Calculated properties

Calculations on Zr3Hf3N4 (Cm, no. 8) (+2% uniaxial strain along [001], other dimensions held) with DFT-PBEsol yield a mean nearest-neighbour distance of 2.260 Å, a minimum first-shell coordination distance d_min of Zr of 2.276 Å and a longest Zr–X distance (X = first-shell neighbor) of 2.329 Å.
Calculations on CsCl (Pm-3m, no. 221) (-4.5% biaxial strain in the (110) plane, other dimensions held) with DFT (LDA) yield a mean nearest-neighbour distance of 3.288 Å, a minimum first-shell coordination distance d_min of Cs of 3.288 Å and a longest Cs–X distance (X = first-shell neighbor) of 3.392 Å.
Calculations on NbP (I4_1md, no. 109) (+1% biaxial strain in the (001) plane, other dimensions held) with DFT-PBEsol yield a mean nearest-neighbour distance of 2.533 Å, a minimum first-shell coordination distance d_min of Nb of 2.533 Å and a longest Nb–X distance (X = first-shell neighbor) of 2.545 Å.
Calculations on La2In2N3F3 (Pm) (on the lattice of La2Y2N3F3) with DFT (r2SCAN) yield a mean nearest-neighbour distance of 2.279 Å and an average distance from the In site to the atoms in its nearest-neighbour shell of 2.495 Å.
Calculations on TaAsI (P-6m2) (on the lattice of TaPI) with r²SCAN+D3(BJ) yield a mean nearest-neighbour distance of 2.675 Å and an average distance from the As site to the atoms in its nearest-neighbour shell of 2.619 Å.
Calculations on NbRbO3 (P4mm, no. 99) (on the lattice of KNbO3) with DFT-PBE yield a mean nearest-neighbour distance of 2.103 Å and a mean bond length between the Rb site and its 12 nearest neighbours of 2.877 Å.
With DFT-PBE, we obtain for GaIn3P2As2 (P-4m2, no. 115) (+1.5% shear strain between [100] and [001]) a mean nearest-neighbour distance of 2.554 Å, a minimum first-shell coordination distance d_min of P of 2.577 Å and a longest P–X distance (X = first-shell neighbor) of 2.590 Å.
With DFT-PBEsol, we obtain for wurtzite LiF (P6_3mc, no. 186) (+2% biaxial strain in the (0001) plane, other dimensions held) a mean nearest-neighbour distance of 1.893 Å, a minimum first-shell coordination distance d_min of Li of 1.893 Å and a longest Li–X distance (X = first-shell neighbor) of 1.897 Å.
With DFT-PBE, we obtain for V3Ta2CN4 (P3m1, no. 156) (+2.4% biaxial strain in the (10-10) plane, other dimensions held) a mean nearest-neighbour distance of 2.141 Å, a minimum first-shell coordination distance d_min of V of 2.097 Å and a longest V–X distance (X = first-shell neighbor) of 2.199 Å.
Calculations on PtIrSi2 (P2_1/m, no. 11) (-3.6% biaxial strain in the (001) plane, other dimensions held) with DFT-PBE yield a mean nearest-neighbour distance of 2.390 Å, a minimum first-shell coordination distance d_min of Si of 2.379 Å and a longest Si–X distance (X = first-shell neighbor) of 2.629 Å.
With DFT-PBEsol, we obtain for Mg2LaKO4 (P4/mmm, no. 123) (+3% biaxial strain in the (001) plane, other dimensions held) a mean nearest-neighbour distance of 2.249 Å, a minimum first-shell coordination distance d_min of Mg of 2.084 Å and a longest Mg–X distance (X = first-shell neighbor) of 2.084 Å.
Calculations on ScGa3In4N8 (Pm, no. 6) (on the lattice of In4Ga3AlN8) with DFT-PBE yield a mean nearest-neighbour distance of 2.012 Å and a mean bond length between the Sc site and its 4 nearest neighbours of 2.069 Å.
With DFT-PBEsol, we obtain for δ-MoN (P6_3mc, no. 186) (+3.6% uniaxial strain along [0001], other dimensions held) a mean nearest-neighbour distance of 2.153 Å, a minimum first-shell coordination distance d_min of N of 2.131 Å and a longest N–X distance (X = first-shell neighbor) of 2.261 Å.
Calculations on BiInAu3 (P2/m, no. 10) (-3% biaxial strain in the (001) plane, other dimensions held) with DFT-PBEsol yield a mean nearest-neighbour distance of 2.749 Å, a minimum first-shell coordination distance d_min of Au of 2.702 Å and a longest Au–X distance (X = first-shell neighbor) of 3.425 Å.
With PBE+D3(BJ), we obtain for Sb2OTe2 (P4/nmm) (on the lattice of Sb2OSe2) a mean nearest-neighbour distance of 2.566 Å and an average distance from the Te site to the atoms in its nearest-neighbour shell of 2.779 Å.
With DFT-PBE, we obtain for Ge3Si3N8 (R3) (-3.6% biaxial strain in the (0001) plane, other dimensions held) a mean nearest-neighbour distance of 1.737 Å, a minimum first-shell coordination distance d_min of Si of 1.710 Å and a longest Si–X distance (X = first-shell neighbor) of 1.746 Å.